- gas-phase reaction between NiCl2 and CH3 yielding NiCl and CH3Cl by abstraction: r2SCAN-D4//ωB97X-D3(BJ) (remark: the same calculation in ωB97M-V missed its lab check on transition metals' reaction enthalpies) Δ_rH(298 K) 66.5 kJ/mol
- gas-phase reaction TiCpH(NMe2)2 → TiCp(NMe2) + HNMe2: r2SCAN-D4//PBE0-D3(BJ) (remark: not checked against measurements) ΔH_rxn at 298 K 210.8 kJ/mol
- gas-phase reaction Si(vinyl)Cl3 → SiHCl3 + C2H2: r2SCAN-D4//PBE0-D3(BJ) (remark: not checked against measurements) ΔH_rxn at 298 K 202.7 kJ/mol
- gas-phase reaction InCl2(NHEt) → InCl2(NH2) + C2H4: ωB97M-V//PBE0-D3(BJ) (remark: not checked against measurements) ΔH_rxn at 298 K 64.3 kJ/mol, reaction Gibbs free energy at 298 K and 1 bar 17 kJ/mol, reaction Gibbs free energy at 500 K and 1 bar -17 kJ/mol, reaction Gibbs free energy at 700 K and 1 bar -52 kJ/mol